Within r²SCAN+rVV10, the reaction O-Ni(acac)* + H2S → O-Ni(SH)* + Hacac (co-reactant's ligand exchange; following O-H* + Ni(acac)2 → O-Ni(acac)* + Hacac; the grafted Ni is bonded to one O and one OH of the surface) on α-cristobalite SiO2(101) with 4.9 single silanols per nm² (1.63 nm² cell) is found to have a R(Ni-O) in the transition-state geometry, longer of the two bonds broken of 1.97 Å and a lower limit of the transition-state imaginary frequency of 355 cm-1.